Q: What does r2SCAN on r2SCAN+rVV10 geometries give for an N atom (in C4H10N; bonded to 2 C, and to 2 Mo of the surface) of reacted Hf(NEt2)4 (split into C12H30HfN3 (on O) and C4H10N (on Mo)) on Mo(110)-(2×1) with 0.5 ML of O in threefold hollow sites (surface coverage 0.55 nm⁻²) (remark: other products may be lower)?
A: The Bader charge of N (ground state) is -1.18 e, the Bader charge of N (with the core hole, counting its charge) is -1.17 e and the adsorbate's gain of Bader electrons with the core hole (which overstates the charge transfer) is 0.62.